Calculated properties

We ran vdW-DF on the (110) surface of MgLaCuZn (space group F-43m) (12.2 Å film) and found that its electronic density of states near the Fermi level (within about 0.2 eV) is 0.611 states/eV per atom.
When a neutral Mg vacancy (site 1 of 5) in Mg14InBi (space group P4/mmm) (32-atom cell, from the pure elements) is calculated with DFT-LDA (remark: doubtful: it includes the strain energy of another functional's geometry), the E_form is 0.75 eV.